Computed values

| Formula | Space group | Case | Functional | Remark | Highest power factor over relaxation time (300 K) [×10¹⁰ W/(m K² s)] | Highest power factor over relaxation time (600 K) [×10¹⁰ W/(m K² s)] | Highest power factor over relaxation time (900 K) [×10¹⁰ W/(m K² s)] |
|---|---|---|---|---|---|---|---|
| AuTeI | P21/c | holes | HSE06+SOC | - | 7.1 | 15 | 23 |
| C5H7O2Tl | Iba2 | conduction-band electrons | r2SCAN+SOC | - | 6.0 | 12 | 14 |
| NH4LiPO3F | P21/c | electrons | HSE06+SOC | - | 3.0 | 8.5 | 15 |
| ThAs2 | Pnma | conduction-band electrons | r2SCAN+SOC | The undoped crystal's own electrons and holes change the coefficient by 10 μV/K or more up to 10²⁰ per cm³ at 300 K, up to 10²⁰ at 600 K and up to 10²⁰ at 900 K, and the second set's often at heavier doping and lower temperature too. Those values, of which some even have their sign reversed, hang on the overlap, and on giving electrons and holes the same relaxation time. r2SCAN can close a real gap. HSE06 gives these bands no gap | 4.7 | 13 | 20 |